Calculated properties

YTiP2 [R-3m]
functional: r²SCAN
mean atomic volume: 18.8 Å3/atom